| Crystal | Case | Method | Remark | Result |
|---|---|---|---|---|
| amorphous SiO2 surface with 4.1 OH nm⁻² | etch step (*O)SiF3 + HCl(g) + H2O(g) → *OH + H2O(g) + SiClF3(g) (HCl breaking the last Si-O back bond, with H2O as the proton's relay; once the site has reacted with 2 HF), bonded neighbors of one Si in the initial state: F (1.56 Å), F (1.57 Å), F (1.57 Å), O (1.60 Å), lateral cell area 1.45 nm² | transition-state theory on r²SCAN+rVV10 | this method missed its lab check on barriers; one patch of a glass that a learned potential made; one site of one small amorphous model; the products lie above the transition state; the surface is metastable, as it has a lower form | log10 of the rate constant (s⁻¹) from the adsorbed state at 25 °C -5.4; log10 of the rate constant (s⁻¹) from the adsorbed state at 250 °C 2.0; log10 of the rate constant (s⁻¹) from the adsorbed state at 600 °C 5.9 |
| bare β-Si3N4(0001) | reaction SiH(NMe2)3 → SiH(NMe2)2* + NMe2* (dissociative adsorption), periodic cell with a 1.50 nm² cross section | transition-state theory on HSE06-D3(BJ)//r²SCAN+rVV10 | r2SCAN+rVV10 missed its lab check on barriers; a higher saddle may lie on the way | log10 of the rate constant (s⁻¹) for reaction from the adsorbed state at 100 °C -4.6; log10 of the rate constant (s⁻¹) for reaction from the adsorbed state at 200 °C -0.8; log10 of the rate constant (s⁻¹) for reaction from the adsorbed state at 300 °C 1.7; log10 of the rate constant (s⁻¹) for reaction from the adsorbed state at 400 °C 3.5 |